Simulation summary

formula & space group & system & functional & remark & result \\
\hline
hydrogenated amorphous silicon carbide (SiC:H) with 42% H (modelled as Si40C44H60) & - & one N2 molecule, at one cell's lowest site, centred 2.3 Å from the nearest atom of the undisturbed glass, closest contact N to H 2.43 Å & PBE0-D3(BJ) on r2SCAN+rVV10 geometries & not checked against measurements; the glass is a bond-switching model & solution energy E_sol (gas-phase reference, negative = bound) 0.01 eV \\
SiO₂ with an amorphous structure & - & one Ar atom, lowest-energy site in one cell, centered 3.56 Å from the nearest atom of the pristine glass, shortest contact Ar–O 3.56 Å & PBE0-D3(BJ) on r2SCAN+rVV10 geometries & not checked against measurements; a learned potential made the glass & solution energy E_sol (gas-phase reference, negative = bound) -0.28 eV \\
Mo3Si & Pm-3n & F trapped at a vacancy of Si, F next to 5 Mo, including the vacancy's formation, F taken from F2 gas, removed Si referred to the pure element & RPBE on rescaled r2SCAN geometries & not checked against measurements & heat of solution without zero-point correction 2.83 eV; ZPE-corrected solution energy (ZPE from r2SCAN) 2.85 eV \\
an extra Ge atom in hydrogenated amorphous silicon nitride (SiN:H) with 20% H & - & charge +2, Fermi level at mid-gap, mean over cells' lowest sites & PBEsol on r2SCAN geometries & not checked against measurements; the glass is a bond-switching model; the guest binds to a flaw of the glass in some cells & heat of solution relative to bulk Ge 2.80 eV; E_sol (ref. free Ge atom) -1.35 eV \\
molybdenum phosphide & P-6m2 & Co-for-P substitution, chemical potentials bounded by the elemental phases or spontaneous vacancy formation, competing compounds not considered & DFT (r2SCAN) & not checked against measurements & heat of solution of bulk cobalt at the Mo-rich limit 1.83 eV; heat of solution of bulk cobalt at the P-rich limit 3.24 eV \\
titanium disilicide & Cmcm & H interstitial, lowest-energy site, H referenced to gas-phase H₂ & RPBE on rescaled r2SCAN geometries & not checked against measurements & heat of solution without zero-point correction 1.21 eV; ZPE-corrected solution energy (ZPE from r2SCAN) 1.27 eV \\
Mo & Im-3m & O trapped at a vacancy, O next to 5 Mo, including the vacancy's formation, O taken from H2O with release of H2 & PBEsol on rescaled r2SCAN geometries & not checked against measurements & heat of solution without zero-point correction 2.64 eV; ZPE-corrected solution energy (ZPE from r2SCAN) 2.42 eV \\
amorphous H₁₂Si₁₀₈ (a-Si:H, 10 at.% H) & - & one Ar atom, lowest-energy site in one cell, centered 2.31 Å from the nearest atom of the pristine glass, shortest contact Ar–H 2.47 Å & r2SCAN on r2SCAN+rVV10 geometries & not checked against measurements; a learned potential made the glass & solution energy E_sol (gas-phase reference, negative = bound) 0.30 eV \\
added Fe atom in a-SiO₂ & - & net charge +3, Fermi energy at midgap, cell average over ground-state sites & HSE06 on r2SCAN geometries & not checked against measurements; a learned potential made the glass & E_sol (ref. free Fe atom) 2.98 eV \\
added Ge atom in a-Ru₅₀Ta₅₀ & - & initial guess: largest voids, structure relaxed, mean across sites & PBEsol on r2SCAN geometries & not checked against measurements; a learned potential made the glass & heat of solution relative to bulk Ge -0.51 eV; E_sol at the TS of the minimum-barrier hop (vs. bulk Ge) 0.79 eV \\
AuAl2 & Fm-3m & interstitial H, most stable site, H taken from H2 gas & r2SCAN+rVV10 on rescaled r2SCAN geometries & not checked against measurements & heat of solution without zero-point correction 1.00 eV; ZPE-corrected solution energy (ZPE from r2SCAN) 1.05 eV \\
added Ru atom in a-Ta₃N₅ & - & net charge +2, Fermi energy at midgap, cell average over ground-state sites & r2SCAN+rVV10 on r2SCAN geometries & not checked against measurements; a learned potential made the glass; the glass settled further in some cells & heat of solution relative to bulk Ru -0.61 eV; E_sol (ref. free Ru atom) -7.28 eV \\
palladium & Fm-3m & vacancy-trapped nitrogen, N coordination: 5 Pd, incl. E_f(vacancy), N source: N₂ gas & PBEsol on rescaled r2SCAN geometries & not checked against measurements; run without spin, though r2SCAN would give the crystal moments & heat of solution without zero-point correction 2.16 eV; ZPE-corrected solution energy (ZPE from r2SCAN) 2.17 eV \\
amorphous Si₄₆N₃₂C₂₆H₂₈ (SiCN:H, [H] = 21 at.%) & - & one N2 molecule, lowest-energy site in one cell, centered 2.14 Å from the nearest atom of the pristine glass, shortest contact N–H 2.34 Å & PBE0-D3(BJ) on r2SCAN+rVV10 geometries & not checked against measurements; the glass is a bond-switching model; bonds of the glass change; for the intact gas, which may also react with the glass & solution energy E_sol (gas-phase reference, negative = bound) -0.22 eV \\
dititanium nitride & P4₂/mnm & W interstitial & RPBE on r2SCAN geometries & not checked against measurements; it pushes an atom of Ti off its site & heat of solution of W from bulk tungsten 6.31 eV \\
added lanthanum atom in sp²-hybridized amorphous BN & - & net charge +3, Fermi energy at midgap, cell average over ground-state sites & HSE06 on r2SCAN geometries & not checked against measurements; the glass is a bond-switching model; the glass settled further in some cells & E_sol (ref. free La atom) -5.35 eV \\
an extra Mg atom in amorphous SiO2 of ordinary density, built by bond switching & - & charge +2, Fermi level at mid-gap, mean over cells' lowest sites & DD-PBE0 on r2SCAN geometries & not checked against measurements; the glass is a bond-switching model & E_sol (ref. free Mg atom) -2.84 eV \\
silver & Fm-3m & vacancy-trapped fluorine, F coordinated by 12 Ag, vacancy formation energy included, F from HF releasing H₂ & PBEsol on rescaled r2SCAN geometries & not checked against measurements; it has a very soft mode at the vacancy, so its vibrations are rough & ZPE-corrected solution energy (ZPE from r2SCAN) 1.42 eV \\
copper dialuminide & I4/mcm & Cl at a vacancy trap on the Al sublattice, vacancy creation plus Cl insertion beside 4 Al and 2 Cu, HCl dissociating to supply Cl and give off H₂, removed Al at the pure element's chemical potential & RPBE on rescaled r2SCAN geometries & not checked against measurements & heat of solution without zero-point correction 2.14 eV; ZPE-corrected solution energy (ZPE from r2SCAN) 2.13 eV \\
amorphous SiBCN with 8% H (modelled as Si28B24N54C8H10) & - & one CH4 molecule, at one cell's lowest site, centred 2.84 Å from the nearest atom of the undisturbed glass, closest contact H to H 2.43 Å & rev-vdW-DF2 on r2SCAN+rVV10 geometries & not checked against measurements; the glass is a bond-switching model; for the intact gas, which may also react with the glass & solution energy E_sol (gas-phase reference, negative = bound) -0.40 eV \\
trinickel aluminide & Pm-3m & C at a vacancy trap on the Ni sublattice, C coordinated by 5 Ni, vacancy formation energy included, C from CH₄ releasing H₂, removed Ni referenced to elemental Ni & r2SCAN+rVV10 on rescaled r2SCAN geometries & not checked against measurements; run without spin, though r2SCAN would give the crystal moments & heat of solution without zero-point correction 2.43 eV; ZPE-corrected solution energy (ZPE from r2SCAN) 1.89 eV \\
interstitial Bi in a-SiCN:H with 39 at.% H & - & net charge +1, Fermi energy at midgap, cell average over ground-state sites & DD-PBE0 on r2SCAN geometries & not checked against measurements; the glass is a bond-switching model; the glass settled further in some cells & E_sol (ref. free Bi atom) 0.31 eV \\
excess La atom dissolved in OSG (SiCOH) with 1 methyl : 3 Si & - & total cell charge 0, mean over cells of the lowest-energy site & PBEsol on r2SCAN geometries & not checked against measurements; the glass is a bond-switching model & heat of solution relative to bulk La 0.69 eV; E_sol (ref. free La atom) -4.05 eV \\
NbAl3 & I4/mmm & F trapped at a vacancy of Al, the lowest of the inequivalent Al sites, F next to 1 Al and 2 Nb, including the vacancy's formation, F taken from F2 gas, removed Al referred to the pure element & DFT (r2SCAN) & not checked against measurements & heat of solution without zero-point correction 0.22 eV; solution energy E_sol including zero-point energy 0.24 eV \\